DFT results

When a substitutional Zr impurity at the Hf site in m-HfO2 (net spin 0 μB at charge 0 and 1 μB at charge -1) is calculated with HSE06 hybrid DFT (remark: from an extrapolated curve; such values missed their lab check), the reorganization energy in charge state -1, from the optimized geometry of charge state 0 is 0.71 eV and the S (q = -1, from the q = 0 geometry) is 15.